We ran PBEsol on a (10-10) slab of Bi5Au3Sb in P31m (11.7 Å film) and found that its theoretical energy gap is 0.00 eV.
When a (10-11) slab of Sn6GaIn8 in R-3 (13.6 Å film) is calculated with PBEsol, the electron work function is 4.02 eV.
We ran r²SCAN on Br incorporated on the C sublattice in Sc4C3 in I-43d (1 in 12) (remark: doubtful: the moment doesn't fit the electron count, so bands are partly filled on this k-mesh) and found that its total spin magnetic moment of the cell is 2.284 Bohr magnetons and its maximum local spin moment is 0.190 Bohr magnetons.
We ran r²SCAN on Al4As3Sb in I212121 and found that its theoretical maximum gap around the Fermi energy is 1.633 eV and its theoretical energy separation between the highest filled and lowest empty states is 1.633 eV.
When a neutral Zr vacancy (site 2 of 2) in Zr2Ti3NbN6 in Pm (24-atom cell, from the pure elements) is calculated with r²SCAN, the formation energy is 3.00 eV.
We ran SG4 on AlNiGe in F-43m and found that its density of electronic states g(E) within roughly 0.2 eV on either side of the Fermi level is 0.340 states/eV per atom and its Fermi-surface average of v_F is 9.004 10⁵ m/s.
When a (100) slab of NiCdF4 in Cmmm (10.4 Å film) is calculated with N12-SX, the theoretical energy gap is 4.17 eV.
When a (100) slab of SnZr2 in Pnma (5.9 Å film) is calculated with r2SCAN+SOC, the electron work function is 3.82 eV.
We ran r2SCAN+SOC on a (111) slab of In2La6N in Fm-3m (11.6 Å film) and found that its theoretical energy gap is 0.00 eV.
We ran vdW-DF2 on Mn incorporated on the Cr sublattice (14-fold site) in Cr3MoV4 in Pmmm (1 in 12) and found that its density of electronic states g(E) within roughly 0.4 eV on either side of the Fermi level is 0.924 states/eV per atom.
We ran r2SCAN+rVV10 on the neutral Ag vacancy in Cu2AgCl4 in P-42m (28-atom cell, from the pure elements) and found that its formation energy is 0.68 eV.
We ran r2SCAN+SOC on Ti incorporated on the vanadium sublattice (site 2 of 4) in AlV8Nb3 in P3m1 (1 in 24) and found that its density of electronic states g(E) within roughly 0.4 eV on either side of the Fermi level is 1.105 states/eV per atom.
When the neutral Te vacancy (site 4 of 5) in Cd5MgSTe5 in P3m1 (36-atom cell, from the pure elements) is calculated with LDA (remark: doubtful: it includes the strain energy of another functional's geometry), the formation energy is 3.40 eV.
When Nb5Mo in P4/mmm is calculated with HSE06, the density of electronic states g(E) within roughly 0.2 eV on either side of the Fermi level is 0.982 states/eV per atom.
When Cl incorporated on the O sublattice (site 6 of 7) in TaLa3O7 in P-1 (1 in 28) is calculated with r2SCAN+D3(BJ), the total spin magnetic moment of the cell is 1 Bohr magnetons and the maximum local spin moment is 0.318 Bohr magnetons.
We ran r²SCAN on a (100) slab of WV2Si2 in P4/mbm (16.1 Å film) and found that its E_surf is 2.51 J m-2.
We ran PBEsol on a (11-20) slab of AlMgB4 in P6/mmm (9.1 Å film) and found that its density of electronic states g(E) within roughly 0.2 eV on either side of the Fermi level is 0.208 states/eV per atom.
We ran PBEsol on InZnAsSe in R3m and found that its volume per atom is 25.4 A^3/atom.
We ran PBEsol on Al4InPSb4 in I-4 and found that its enthalpy of formation is -0.18 eV/atom.
When Mn incorporated on the Ru sublattice in Ru4YLa in F-43m (1 in 16) is calculated with HSE06 (remark: doubtful), the total spin magnetic moment of the cell is 6.047 Bohr magnetons.
We ran r²SCAN on Cu incorporated on the Ni sublattice (next to 1 Ge, 3 Ni, 6 Ru and 4 Si) in Ni5Ru2Ge2Si2 in P3m1 (1 in 15) and found that its unit-cell edge length a is 3.946 Å, its c-axis length is 10.13 Å, its average of the 14 shortest interatomic distances from the doping site is 2.647 Å and its volumetric strain based on volume per atom is 0.410 %.
When a neutral Al antisite on the Ca site in AlAuCa in Pnma (24-atom cell, from the pure elements) is calculated with HSE06 (remark: doubtful: it includes the strain energy of another functional's geometry), the formation energy is 1.49 eV.
When Al5Cu in P4/mmm is calculated with SevenNet-0 (machine-learned potential), the volume per atom is 15.5 A^3/atom.
We ran r²SCAN on K incorporated on the Sr sublattice in SnLa2SrO6 in R-3 (1 in 4) and found that its substitution energy is 5.00 eV.
We ran PBEsol on In4GeS3 in Pmmn and found that its volume per atom is 25.5 A^3/atom.
We ran HSE06 on a neutral Al antisite on the Sb site in Al3GaAs3Sb in P3m1 (32-atom cell) and found that its theoretical energy separation between the highest filled and lowest empty states is 0.000 eV.
We ran LDA on Te substituting for Br (2-fold site) in KBr3 in R-3m (1 in 24) and found that its substitution energy is 1.38 eV.
We ran PBEsol on YScIr in P-62m and found that its elastic stiffness constant C33 is 122.0 GPa, its elastic stiffness constant C44 is 24.33 GPa, its Poisson's ratio (Hill) is 0.399, its polycrystalline longitudinal sound velocity is 3.974 km/s, its transverse elastic wave velocity in the polycrystal is 1.632 km/s and its Debye temperature (elastic) is 199.0 K.
We ran PBEsol on AuAg2Na3C6 in C2/m and found that its incompressibility is 45 GPa.
When Ca2ZnNBi in P4/mmm is calculated with PBEsol, the unit-cell edge length a is 4.982 Å, the c-axis length is 4.053 Å, the ρ_calc is 6.083 g/cm³, the mean nearest-neighbour (NN) spacing is 2.449 Å and the average distance d_avg from Bi to the 12 nearest atoms is 3.315 Å.
When the neutral S vacancy (next to 2 Pt and 1 V) in PtVS4 in C2/m (36-atom cell, from the pure elements) is calculated with r2SCAN+D3(BJ), the formation energy is 1.61 eV.
When Ba5Sb4 in Cmce is calculated with sX-LDA, the theoretical direct band gap is 0.854 eV.